Crystal; Space group; Functional; Static dielectric constant; observed
lanthanum scandium oxide (LaScO3); R3c, #161; r²SCAN; 52.8; LaScO3 (Pnma): static permittivity 30 (298 K)